Simulation summary

formula  symmetry  functional  magnetization M [μ_B/atom]
Ag2AuIn5Bi  Ima2  DFT-r2SCAN  0.00
Li₂CuAuO₄  P4₂/mnm  DFT-r2SCAN  0.00
BaPt(CN)4  P4/mmm  DFT-r2SCAN  0.00
Cs₂Au₂Bi  C2/c  DFT-r2SCAN  0.00
BaRh2Ga  Pmmn  r²SCAN+rVV10  0.00
FePt2Ag  P4/mmm  DFT-r2SCAN  0.00
Ca₂AgBiS₄  P2/c  DFT-r2SCAN  0.00
BaGaGeH  P3m1  DFT-PBE  0.00
Li₂FeO₃  P2₁/c  r²SCAN+U  0.00
K₂Se₃  Cmc2₁  DFT-r2SCAN  0.00
Ti₆BeGa₂  P6̄2m  DFT-r2SCAN  0.00
Cs₂AgSb  Cmcm  r²SCAN+rVV10  0.00